Computed values

1. Al₂Sc₂GeO₈ (space group C2/m, monoclinic): LDA (remark: doubtful: it includes the strain energy of another functional's geometry) energy relative to the composition-weighted average of Al₄GeO₈ and Sc₄GeO₈ in their C2/m forms 42.56 meV/atom
2. Sc3AlGeO8 (space group Cm): MACE-MPA-0+D3(BJ) (machine-learned potential) (remark: doubtful: the cell and its end members may not have kept one structure) energy relative to the composition-weighted average of Al₄GeO₈ and Sc₄GeO₈ in their C2/m forms 48.31 meV/atom